Computed values

Crystal, Case, Method, Remark, Result
"free-OH-terminated a-SiO2, reconstructed, then dosed with HCl at 2.8 nm⁻²", "recoil ejection of H from the surface, kick along the outward normal to the H atom and not to its ligands, which has 1 H-Cl bond to the surface or its ligands and lies 0.90 Å below the highest atom, 1.45 nm² cell at 0 K", r2SCAN molecular dynamics, "not checked against measurements; may be off, as the trajectory didn't conserve energy well; a learned potential made the glass", threshold recoil energy 4.81 eV; ratio of the threshold recoil energy to the frozen-atom removal energy 1.03
"initially bare β-Si3N4(10-10), then modified (2 N replaced by 3 O: 0.8 per nm²)", "recoil ejection of SiO from the surface, kick along the outward normal to the group SiO as a whole with ligands that it shared with its neighbours, which has 3 Si-N and 1 O-Si bonds to the surface and whose Si lies 1.21 Å below the highest atom, 1.32 nm² cell at 0 K", r2SCAN molecular dynamics, not checked against measurements; the threshold for a recoil of one of its atoms alone could be quite different, threshold recoil energy 14.2 eV; ratio of the threshold recoil energy to the frozen-atom removal energy 1.18
"initially bare TiN(100), then modified (N replaced by 3 Cl: 5.6 per nm²)", "recoil ejection of TiCl3 from the surface, kick along the outward normal to the group TiCl3 as a whole, which has 2 Ti-Cl bonds to the surface and whose Ti lies 1.39 Å below the highest atom, 0.71 nm² cell at 0 K", r2SCAN molecular dynamics, "not checked against measurements; may be off, as the trajectory didn't conserve energy well; the threshold for a recoil of one of its atoms alone could be quite different", threshold recoil energy (at which the Ti leaves as TiCl4) 0.749 eV
adsorbate-free RuAl(110), "recoil ejection of Ru from the surface, kick along the outward normal to the Ru atom, which has 4 Ru-Ru and 6 Ru-Al bonds to the surface and is outermost, 1.00 nm² cell at 0 K", r2SCAN molecular dynamics, not checked against measurements, threshold recoil energy 7.75 eV; ratio of the threshold recoil energy to the frozen-atom removal energy 1.07
"single layer of MoS2, modified by S→Cl substitution at 2.9 per nm²", "recoil ejection of Mo from the surface, kick along the outward normal to the Mo atom, which has 4 Mo-S and 2 Mo-Cl bonds to the surface and lies 1.90 Å below the highest atom, 1.40 nm² cell at 0 K", r2SCAN molecular dynamics, not checked against measurements; it passes close to another atom, threshold recoil energy (at which the Mo leaves as MoCl2S) 11.9 eV